Calculated properties

| Compound | Case | Functional | Remark | Core-level Cu 2p3/2 binding energy (from the Fermi level, calibrated to one measured line) [eV] | Core-level Cu 2p3/2 binding-energy shift (relative to the substrate's own line) [eV] |
|---|---|---|---|---|---|
| bare Cu(111) slab | surface Cu atom (bonded to 9 Cu, and to N of the adsorbate; 0.2 Å above the adsorbate-free surface's top heavy atom; one of 4 alike) beside the adsorbed product of the step Ti(NMe2)3* → Ti(NMe2)2* + NMe2* (earlier: Ti(NMe2)4 dissociates at its bond to NMe2), coverage 1.14 per nm² | RPBE ΔSCF on r²SCAN+rVV10 geometries | its lab check passed, but had no case like this; the product may have lower forms | 932.47 | -0.34 |